We ran DFT-PBEsol on the (110) face of tetragonal CoRuSi2 (space group P4/mmm, No. 123) (film 8.2 angstroms in thickness) and found that its density of states within about 0.2 eV of the Fermi level is 0.421 states/eV per atom.
When a freestanding sheet of monoclinic SnTiS2Se2 (space group P2/m, No. 10) (layer count 1) is calculated with DFT (LDA), the density of states within about 0.2 eV of the Fermi level is 0.216 states/eV per atom.
We ran DFT-PBE on the (11-20) face of trigonal CdMnPI (space group P3m1, No. 156) (film 7.8 angstroms in thickness) (remark: doubtful: the cells may differ in a second way, such as a distortion that only some of them made, so their differences needn't come from the stated change) and found that its density of states within about 0.2 eV of the Fermi level is 0.283 states/eV per atom, its spin polarisation near the Fermi level is -9.08 % and its largest spin moment on one atom is 2.799 μB.
When the (10-10) face of trigonal Al3Ni2Co (space group P-3m1, No. 164) (film 10.5 angstroms in thickness) is calculated with DFT-PBE, the density of states within about 0.2 eV of the Fermi level is 0.645 states/eV per atom.
When the (010) face of orthorhombic NiFeB2 (space group Pmn21, No. 31) (film 10.4 angstroms in thickness) is calculated with DFT-PBEsol (remark: doubtful), the density of states within about 0.2 eV of the Fermi level is 0.783 states/eV per atom.
We ran WC on C3Si5 (space group R3m) and found that its density of states within about 0.2 eV of the Fermi level is 0.188 states/eV per atom.
We ran PBE+D3(BJ) on rhombohedral Ni2STe (space group R3m, No. 160) and found that its density of states within about 0.2 eV of the Fermi level is 0.588 states/eV per atom and its mean Fermi velocity is 5.087 10⁵ m/s.
When a (110) thin film of PbAg (t ≈ 13 Å, outermost Ag atoms replaced with Li) is calculated with BLYP, the density of states within about 0.2 eV of the Fermi level is 0.348 states/eV per atom.